According to PET-OMat-S (machine-learned potential), Fe₂Sr₃O₄Br₂ [I4/mmm] (using the Sr₃Fe₂O₄Cl₂ cell parameters) has a bulk modulus of 77 GPa.
According to LDA, SrTlO6Br [P312] has a bulk modulus of 93 GPa.
At the GGA-PBEsol level, ZrAgAl [P-62m] shows a bulk modulus of 124 GPa.
At the PET-OMAD-S (machine-learned potential) level, Ca₃N₂ [P6₃/mmc] shows a bulk modulus of 70 GPa.
At the PET-OMat-S (machine-learned potential) level, ordered Cs₀.₅Rb₀.₅CaP [P4mm] shows a bulk modulus of 22 GPa.
According to PET-OMat-S (machine-learned potential), PrNiSi [P4/nmm] has a bulk modulus of 66 GPa.
At the PET-OMat-S (machine-learned potential) level, Pt₉CrSc₂ [P4/mmm] shows a bulk modulus of 194 GPa.
At the r²SCAN level, Hg₂TlCsSb₂ [P3̄m1] shows a bulk modulus of 26 GPa.